{"compound": "YRhAu₂", "space_group": "I4̄m2, No. 119", "system": "(1 0 0) face, 6.2 Å thick", "method": "PBEsol", "γ_surf [J m-2]": 1.6}
{"compound": "SrZnGa₂", "space_group": "Cmcm, No. 63", "system": "(0 0 1) face, 10.1 Å thick", "method": "r2SCAN", "γ_surf [J m-2]": 0.9}
{"compound": "BaScAs", "space_group": "P4/nmm, No. 129", "system": "(1 0 1) face, 11.9 Å thick", "method": "r2SCAN", "γ_surf [J m-2]": 0.9}
{"compound": "Hf₃Cu₄Si₂", "space_group": "P6̄2m, No. 189", "system": "(101̄0) face, 21.6 Å thick", "method": "LDA", "remark": "doubtful: it includes the strain energy of another functional's geometry", "γ_surf [J m-2]": 2.6}
{"compound": "Mn₃Ga", "space_group": "P6₃/mmc, No. 194", "system": "(101̄0) face, 13.2 Å thick", "method": "MACE-MPA-0 (machine-learned potential)", "remark": "not the ground state", "γ_surf [J m-2]": 1.8}
{"compound": "TaW₃Mo₄", "space_group": "Immm, No. 71", "system": "(0 1 0) face, 11.2 Å thick", "method": "HISS", "remark": "doubtful: it includes the strain energy of another functional's geometry", "γ_surf [J m-2]": 3.7}
{"compound": "NiCu₄Al₂", "space_group": "R3m, No. 160", "system": "(112̄0) face, 4.0 Å thick", "method": "LDA", "remark": "doubtful: it includes the strain energy of another functional's geometry", "γ_surf [J m-2]": 2.2}
{"compound": "Fe₂Co₂PtNi", "space_group": "P3̄m1, No. 164", "system": "(101̄0) face, 7.0 Å thick", "method": "BEEF-vdW", "remark": "doubtful: it includes the strain energy of another functional's geometry", "γ_surf [J m-2]": 2.1}
{"compound": "Sc3AgIn2", "space_group": "P4/mmm", "system": "(110) surface, 7.1 Å film", "method": "rMS-RPBEl", "remark": "doubtful: it includes the strain energy of another functional's geometry", "γ_surf [J m-2]": 1.0}
{"compound": "CoCuO₃", "space_group": "R3̄, No. 148", "system": "(112̄0) face, 7.2 Å thick", "method": "CHGNet 0.3.0 (machine-learned potential)", "γ_surf [J m-2]": 0.5}
{"compound": "Zr4PtSi", "space_group": "P4/mcc", "system": "(101) surface, 8.3 Å film", "method": "mBEEF", "remark": "doubtful: it includes the strain energy of another functional's geometry", "γ_surf [J m-2]": 1.8}
{"compound": "In2Te", "space_group": "Cmcm", "system": "(100) surface, 6.5 Å film", "method": "r2SCAN", "γ_surf [J m-2]": 0.3}
{"compound": "pyrite-type iron ditelluride", "system": "(0 0 1) face, 6.2 Å thick", "method": "LDA", "γ_surf [J m-2]": 1.0}
{"compound": "MgZrCo₂", "space_group": "Fm3̄m, No. 225", "system": "(1 1 0) face, 8.6 Å thick", "method": "PET-OMat-S (machine-learned potential)", "γ_surf [J m-2]": 1.7}
{"compound": "Na2PtS2", "space_group": "Immm", "system": "(010) surface, 16.5 Å film", "method": "r2SCAN", "γ_surf [J m-2]": 0.5}
{"compound": "Rh6Zn5B", "space_group": "Immm", "system": "(001) surface, 6.1 Å film", "method": "PBEsol", "γ_surf [J m-2]": 1.8}